Computed values

crystal & symmetry & functional & ħω_p (intraband, unscreened) [eV] & minimum Drude plasma frequency over polarization directions [eV] & lowest plasmon energy ħω_pl [eV] & plasmonic figure of merit −ε′/ε″ at 633 nm & solar absorptance α$_s$ (opaque) [%] & daylight transmission at 10 nm thickness [%] \\
\hline
tetragonal Cu$_4$PtZn$_4$ & #139 & r2SCAN & 7.70 & 7.53 & 12.85 & 1.7 & 22 & 41 \\